m-HfO2, complex formed by substitutional Sn on the Hf site and substitutional Ta on the Hf site, net spin 0 μB at charge +1 and 1 μB at charge 0, in a metastable form at charge 0 | DFT (r2SCAN) (remark: one charge is never the lowest (negative U); such barriers missed their lab check, and real ones can be far lower) | ΔEb for e⁻ capture (Marcus), initial charge state +1: 0.00 eV
wurtzite AlN (space group P63mc), As on N's site, net spin 1 μB at charge +1 and 0 μB at charge 0 | hybrid DFT (HSE06) (remark: such barriers missed their lab check, and real ones can be far lower) | activation barrier for capture of a hole at charge 0, Marcus model: 0.07 eV
monoclinic Ga2O3, complex formed by substitutional C on the O site and an O monovacancy, on the O site with 3 Ga neighbours at a mean 1.91 Å and the O site with 4 Ga neighbours at a mean 2.01 Å, net spin 0 μB at charge 0 and 1 μB at charge -1 | hybrid DFT (HSE06) (remark: one charge is never the lowest (negative U); one vibration describes it poorly; the host also self-traps holes; from an extrapolated curve; such barriers missed their lab check, and real ones can be far lower) | activation barrier for capture of a hole at charge -1, Marcus model: 0.27 eV